Simulation summary

[rev-vdW-DF2] adsorbed Si2Cl6 on the Si-terminated (111) surface of C54-phase TiSi2 at a preadsorbed Si coverage of 8.8 atoms nm⁻², surface cell area 1.36 nm²: net QTAIM charge on the adsorbate = -0.09 e, work function change upon adsorption, ΔΦ = 0.03 eV, largest harmonic frequency of the adsorbed species = 577 cm^-1
[rev-vdW-DF2] CHCCHCCH/Ir(100) adsorption system: net QTAIM charge on the adsorbate = -0.72 e, Δφ on adsorption at 1.19 nm² per adsorbate = -0.69 eV, largest harmonic frequency of the adsorbed species = 3012 cm^-1